| Formula | System | Functional | Remark | Spacing between cation layers 1 and 2 (counted from the polarization's positive face) [Å] | Spacing between cation layers 2 and 3 (counted from the polarization's positive face) [Å] | Spacing between cation layers 3 and 4 (counted from the polarization's positive face) [Å] | Spacing between cation layers 4 and 5 (counted from the polarization's positive face) [Å] |
|---|---|---|---|---|---|---|---|
| freestanding (111)-oriented Hf0.5Zr0.5O2 thin film 5 cation layers thick, cut from the ferroelectric orthorhombic Pca2_1 phase | c is the polar axis, cation planes alternate between Hf and Zr, per 1×2 cell of 91 Å²: 1 × F⁻ addition on the positive surface, 1 × O-to-F exchange on the negative surface | r2SCAN+rVV10 | not checked against measurements | 2.956 | 2.953 | 2.956 | 2.943 |